compound & system & theory & remark & quadrupole coupling C_Q of ¹⁷O [MHz] \\
\hline
InGaZnO$_{4}$ (amorphous) & O atom (bonded to 1 In and 2 Ga at 1.84 to 2.16 Å), quenched structure 6, no defects & LAK on r2SCAN geometries & such values missed their lab check; a learned potential made the glass & 3.62 \\